Simulation summary

bare Pd(111), C atom (in C2H5Al; bonded to 2 H, C and Al) of reacted AlEt3 (split into C2H5Al (on Pd) and 2 × C2H5 (on Pd)), coverage 0.95 per nm² by r2SCAN on r2SCAN+rVV10 geometries (remark: other products may be lower) -> ground-state q_Bader(C) -0.70 e, Q_Bader of C (final state, incl. core-hole charge) -1.30 e, Bader electron gain ΔN of the adsorbate in response to core ionization (overestimates the transferred charge) 0.68
Al/Mo co-substituted Pca2₁ HfO₂ (Al on 6.25% of cation sites, Mo on 3.12% of cation sites), zero stress, single Hf₂₉Al₂MoO₆₄ SQS, single domain, axis 1 ∥ long axis, axis 3 ∥ P (fluorite reference) by r2SCAN+rVV10 (remark: not checked against measurements) -> piezoelectric coefficient e33 -1.84 C/m², piezoelectric coefficient e31 -2.79 C/m², piezoelectric coefficient e32 -1.96 C/m², piezoelectric coefficient e15 -0.47 C/m², piezoelectric coefficient e24 0.68 C/m²
amorphous In-Zn oxide (In:Zn = 2:1), Zn atom (bonded to 4 O; 3.26 Å from the defect) at an O vacancy (charge +2; the missing O was bonded to 3 In; nearest metals In at 2.1 Å, In at 2.5 Å, In at 2.8 Å, Zn at 3.0 Å and Zn at 3.3 Å) by DFT-r2SCAN (remark: not checked against measurements; a learned potential made the glass; includes a lasting rearrangement of the glass; without the cell's charged background, about 0.2 eV higher per unit of positive charge; with the core hole its sign may differ) -> initial-state Zn 1s core-level binding energy shift relative to the Zn average in the defect-free film -0.32 eV, change in the atom's initial-state Zn 1s binding energy on introducing the defect -0.02 eV
gaseous Hf(OMe), name: methoxohafnium by binary-encounter-Bethe (BEB) theory on G0W0 levels//ωB97X-D3(BJ) (remark: not checked against measurements) -> ⟨σ_ion v⟩ for Maxwellian electrons at kT_e = 2 eV 2.9e-15 m³/s, ⟨σ_ion v⟩ for Maxwellian electrons at kT_e = 3 eV 1.1e-14 m³/s, ⟨σ_ion v⟩ for Maxwellian electrons at kT_e = 5 eV 4e-14 m³/s, ⟨σ_ion v⟩ for Maxwellian electrons at kT_e = 10 eV 1.3e-13 m³/s